DFT results

trigonal ordered HgS0.25Se0.75 in P3m1 by DFT (PBEsol) → lowest optical-branch frequency at the BZ center (negative for an imaginary mode) 19.52 cm⁻¹